Computed values

1. Y$_4$AsO$_4$Cl in No. 10, substitutional N on the O site (NO) (site 1 of 2), 12.5% N-doped: HSE06 hybrid DFT (remark: doubtful) calculated widest gap near the Fermi level 1.202 eV, net spin moment of the cell 0.000 μB, largest spin moment on one atom 0.000 μB
2. Co$_2$LaB$_2$ in No. 139, (100) surface, 3.6 Å slab: r2SCAN meta-GGA (remark: doubtful: it includes the strain energy of another functional's geometry) surface energy 2.3 J/m2
3. Co$_2$PtSi$_6$ in No. 71, (001) surface, 11.5 Å slab: vdW-DF-cx (remark: doubtful: it includes the strain energy of another functional's geometry) surface energy 2.1 J/m2
4. ordered ScIn$_{0.5}$Al$_{0.5}$O$_3$ in No. 146: GGA-PBE lattice constant a 5.290 Å, lattice constant c 13.98 Å, density 4.817 g/cm³, mean distance to the nearest neighbour 2.002 Å, mean distance from Sc to its 6 nearest neighbours 2.139 Å
5. CoZr$_2$P in No. 11, (010) surface, 5.5 Å slab: DFT-LDA work function 3.7 eV
6. SrPt2 in Fd-3m: rev-vdW-DF2 density of states within about 0.4 eV of the Fermi level 0.580 states/eV per atom
7. CdI2-type HfSe$_2$, 2D sheet, 4 monolayers: DFT-LDA (remark: doubtful: the gap is so narrow that the bands may be inverted) mean electron effective mass 0.31 m_e
8. MoLiC$_2$ in No. 166, substitutional Bi on the Mo site (BiMo), 1/7 substitution: GGA-PBEsol density of states within about 0.4 eV of the Fermi level 0.467 states/eV per atom
9. SnSSe in P-3m1, sheet, 2 layers: PBE+D3(BJ) cleavage energy 0.4 J/m2
10. ordered Ga$_{0.2}$Al$_{0.8}$As in No. 160, substitutional Ge on the As site (GeAs) (site 2 of 5), 1/15 substitution: GGA-PBEsol substitution energy 1.8 eV
11. GaIn$_5$Te$_2$Se$_4$ in No. 8, 2D sheet, thickness 1 layer: r²SCAN+rVV10 hole mass (harmonic mean over directions) 0.257 m_e
12. Rh$_2$Ni$_3$Y in No. 191: rSCAN (remark: doubtful: the cell and its end members may not have kept one structure) energy of mixing from YNi5 and YRh5 in the P6/mmm structure 17.16 meV/atom